Computed values

Crystal	Space group	Case	Theory	Result	experimental value
Al5InAs3P3	P1	under uniaxial strain of +2.4% in the [100] direction	DFT-PBEsol	atomic volume 22.6 Å³ per atom	-
Cu	Fm-3m	-	optB86b-vdW	stiffness matrix element C44 82.52 GPa; ν (Hill average) 0.341; longitudinal wave speed c_L in a polycrystal 4.929 km/s; transverse sound velocity v_t of the polycrystalline aggregate 2.424 km/s; Debye temperature from elastic constants 357.0 K	C44 = 75.8 GPa (fcc, single crystal, listed beside 0 K calculations), Poisson's ratio = 0.34 (isotropic), longitudinal speed of sound = 5010 m/s (298 K, rolled), transverse speed of sound = 2.27 km/s (approximate), Debye temperature = 345 K (approximate)